Calculations on CuAgIn4Sb2Se4 in C222 with rSCAN (remark: doubtful: it includes the strain energy of another functional's geometry) yield a formation energy referenced to the I-4m2 phases of CuIn2SbSe2 and AgIn2SbSe2 of -3.022 meV atom⁻¹.